| compound | theory | remark | result |
|---|---|---|---|
| orthorhombic Ag₃Sn(001)/zircon-type ZrSiO₄(110) | r2SCAN+rVV10 with HSE06 band edges | this method failed a lab check: a barrier's change between two metals on one substrate | electron injection barrier 1.85 eV; hole injection barrier 4.64 eV |
| Sm₀.₆Y₀.₄O₁.₅/GaN | r2SCAN with hybrid band edges | a learned potential made the glass; this method failed a lab check: barrier for electrons; 4f levels left out | conduction band offset (CBO, the insulator relative to the semiconductor) 1.165 eV |
| CuAu(101) deposited on BaF₂(110) | r2SCAN+rVV10 | - | interlayer distance at the interface 2.20 Å |
| B2 TbMg(111) on top of SnSe(100) [Pnma] | r2SCAN+rVV10 | - | shortest nearest-neighbour distance across the interface 2.76 Å; dipole potential step across the interface -1.06 eV |